First-principles data

InBiPCl (R3m) by PBE+D3(BJ) (remark: without LO-TO splitting) => highest Γ-point phonon frequency 252 cm⁻¹
FeCoPt(100) surface (Imm2), 3.9 Å film by RPBE => workfunction 4.43 eV
wurtzite InAs (P63mc), (10-10) surface, 3.8 Å film by RPBE => IP 5.04 eV; vs measured: InAs (F-43m): ionisation energy = 5.31 eV (photothreshold)
boron nitride, C dopant on a N site in a sheet, 1 in 16 by PBEsol => ΔE_sub 4.59 eV
Li2TaNbO6 (R3), Re dopant on a Ta site, 1 in 4 by WC => net magnetic moment of the simulation cell (spin only) 2 Bohr magnetons, maximum spin magnetic moment on a single atom 1.150 Bohr magnetons
Zn2STe(11-20) surface (R3m), 6.1 Å film by PET-MAD-S 1.6 (machine-learned potential) => γ_surf 0.36 J/m^2
Sc2InN3 (P-3m1), Zn substituting for In, under +3% of biaxial strain in the (0001) plane ({111} on the underlying cubic axes), 1 in 4 by r²SCAN => calculated max. energy gap near E_F 1.480 eV, calculated occupied-unoccupied gap 0.000 eV
BaAg2Ga(11-20) surface (R-3m), 9.1 Å film by optB88-vdW (remark: doubtful: it includes the strain energy of another functional's geometry) => γ_surf 0.81 J/m^2
AlBP2 (C2/m) by r²SCAN => formation energy -0.27 eV atom⁻¹
TiPdSi2(010) surface (Pmc21), 9.5 Å film by PBEsol => nearest-neighbor distance averaged over all atoms 2.414 angstrom, distance between the top and bottom atomic planes of the slab 8.807 angstrom, shortest interatomic contact 2.344 angstrom
PdTa2S2Se4 (Cm), isolated sheet, 1 layer by PBE+D3(BJ) => nearest-neighbor distance averaged over all atoms 2.478 angstrom, distance between the outermost atomic planes 3.751 angstrom, length of lattice vector a 3.320 angstrom, unit-cell parameter b 18.61 angstrom
2H-silicon carbide, neutral C-on-Si antisite defect, 36-atom cell by r²SCAN => average displacement of first-nearest-neighbor atoms away from the defect site -0.193 angstrom, maximum displacement of a host atom from its unrelaxed position 0.193 angstrom
NbMo(010) surface (Cmmm), 11.5 Å film by AM05 => workfunction 4.06 eV
A15 V3Co, Ni dopant on a Co site, 1 in 8 by PBEsol => density of states N(E) averaged over approximately E_F ± 0.4 eV 1.001 states/eV per atom
hcp lead(0001) surface (P63/mmc), 8.8 Å film by WC => density of states N(E) averaged over approximately E_F ± 0.2 eV 0.933 states/eV per atom
In7As4Sb3 (P1), Sn substituting for In (site 2 of 4), 1 in 14 by PBE (remark: doubtful) => ΔE_sub 0.54 eV
CoCu2 (I4/mmm) by MACE-MPA-0 (machine-learned potential) => lowest optical phonon frequency at Γ (imaginary shown as negative) 137.3 cm⁻¹
CdZnTe2(100) surface (Pmn21), 9.0 Å film by PBE0@PBE => electron affinity 3.01 eV
TiRh(11-20) surface (P-6m2), 7.1 Å film by PBEsol => density of states N(E) averaged over approximately E_F ± 0.2 eV 1.508 states/eV per atom
Li2In2TaNb3N8 (C222) by PBEsol => average nearest-neighbor distance around Nb (CN = 6) 2.200 angstrom
ZnGeN2 (P3m1), (11-20) surface, 6.4 Å film by PBEsol => nearest-neighbor distance averaged over all atoms 1.839 angstrom, distance between the top and bottom atomic planes of the slab 5.181 angstrom, shortest interatomic contact 1.740 angstrom
AuIn2(110) surface (Fm-3m), 4.6 Å film by PBEsol => nearest-neighbor distance averaged over all atoms 2.825 angstrom, distance between the top and bottom atomic planes of the slab 2.461 angstrom, shortest interatomic contact 2.825 angstrom
Ge3SSeTe (P3m1), (11-20) surface, 7.9 Å film by LDA (remark: doubtful: it includes the strain energy of another functional's geometry) => γ_surf 0.36 J/m^2
Pb4S2SeTe (R3m) by PBE (remark: doubtful) => m_e* 0.15 m₀
Ge2N2O (Cmc21) by MACE-MPA-0+D3(BJ) (machine-learned potential) => bulk modulus B 85 GPa
RuNiGe2 (P21), (001) surface, 9.5 Å film by r²SCAN => γ_surf 1.94 J/m^2
ScIn4AlN6 (Pm) by PET-OMat-S+D3(BJ) (machine-learned potential) => volume per atom 11.8 Å3/atom
Na2ClF(110) surface (P4/mmm), 10.6 Å film by PBE => nearest-neighbor distance averaged over all atoms 2.478 angstrom, distance between the top and bottom atomic planes of the slab 8.512 angstrom, shortest interatomic contact 2.273 angstrom
Cr4MoW3N8 (P-3m1) by r²SCAN (remark: doubtful) => formation energy -0.40 eV atom⁻¹
In3Ga2P5(100) surface (I-4m2), 4.1 Å film by r²SCAN => IP 5.55 eV
Ti4NbRu5(101) surface (P4/m), 5.6 Å film by PBEsol => workfunction 3.87 eV
WCu (P4/mmm) by PBE => density of states N(E) averaged over approximately E_F ± 0.2 eV 0.804 states/eV per atom, Fermi velocity averaged over the Fermi surface 4.805 10⁵ m/s